{"compound": "ferroelectric orthorhombic (Pca2_1) Hf0.5Zr0.5O2(111) sandwiched between short-circuited Rh(111) electrodes", "system": "6 cation planes thick, ordered alloy, fcc Rh strained to fit the film, abrupt single-domain model, polarization counted from cubic fluorite, with 1/2 O removed and 1/2 N added for each outermost cation at its top interface, polarized toward the top interface", "method": "PBEsol on r2SCAN+rVV10 geometries", "remark": "not checked against measurements; includes any change in the interface's reconstruction", "energy change from the stoichiometric interface (relative to O2 and N2 at 0 K, uncorrected) [eV per O replaced]": 2.13}
{"compound": "a shorted capacitor of polar (Pca21) Hf0.5Zr0.5O2 (001) between RuAl(110) electrodes", "system": "8 cation planes thick, ordered alloy, CsCl-type RuAl strained to fit the film, abrupt single-domain model, polarization counted from cubic fluorite, with 1/2 O removed and 1/2 F added for each outermost cation at its top interface, polarized away from the top interface", "method": "r2SCAN+rVV10", "remark": "not checked against measurements; includes any change in the interface's reconstruction", "energy change from the stoichiometric interface (relative to O2 and F2 at 0 K, uncorrected) [eV per O replaced]": 0.17}